Sr2CaTi2O7 (I4mm) was studied in PBE, where its volume equals 12.9 Å³/atom.